Compound & Space group & Case & Theory & Remark & Result & lab value \\
\hline
monoclinic TlAs3O8 & C2/c & - & HSE06 & - & net spin moment 0.0 μ_B/atom & - \\
Zr3AlC & Cmcm & dilute Ge solute & r²SCAN & - & enthalpy of solution of Ge -2.26 eV; ΔH_sol(Ge) at saturation 0.10 eV; relaxation volume of the Ge solute -3.2 Å3 & - \\
pyrite-type RuS2 & Pa-3 & - & r²SCAN+rVV10 & - & computed band gap 0.8 eV & band gap 1.3 eV \\
cubic AuSr2Sb & Fm-3m & - & r²SCAN & - & density ρ 6.69 g/cm3; ΔE vs. competing phases 15 meV atom⁻¹; cohesive energy 3.45 eV atom⁻¹ & - \\
trigonal PdBaTeO6 & P312 & (11-22) face & r²SCAN & - & surface energy per unit area 1.1 J m⁻² & - \\
KGe3AsP2 & Pmc21 & (031) surface & r²SCAN+rVV10 & perhaps lowered by a distortion & surface energy per unit area 0.6 J m⁻² & - \\
tetragonal In2GeTe & I-42d & (110) face & r²SCAN+rVV10 & - & valence band maximum below the vacuum level 4.8 eV & - \\
monoclinic Sc2GeTe4 & C2/m & - & PBEsol & without spin-orbit coupling & computed band gap 0.2 eV & - \\